DFT-r2SCAN run on CaPtAuRhO6 (space group P2/m) finished: crystal density = 8.79 g/cm³, E_compound − E_competing phases = 38 meV/atom, E_coh = 4.57 eV/atom
r2SCAN, for the best-conducting or the mean polarisation run on tetragonal Cu2Li19Si8Zn3 (space group No. 81) finished: first plasmon energy Ep (best-conducting or mean polarisation) = 1.84 eV